Calculated properties

TiNF2 on the N/Ti-terminated (100) surface of TiN | rev-vdW-DF2 | minimum bond length from adsorbed-species titanium to surface nitrogen: 1.96 Å | minimum Ti-Ti bond length between adsorbate and surface: 2.74 Å | minimum bond length from adsorbed-species fluorine to surface titanium: 2.19 Å | minimum bond length from adsorbed-species nitrogen to surface titanium: 1.89 Å | r(Ti–F) within the adsorbate: 1.95 Å | r(Ti–N) within the adsorbate: 1.72 Å